Computed values

Within DFT-PBE, substitutional Nb on the Mo site (NbMo) in SnMoS$_4$ (P$\bar{6}$m2) (1 in 4) (remark: doubtful: it includes the strain energy of another functional's geometry) is found to have a substitution energy of -1.19 eV.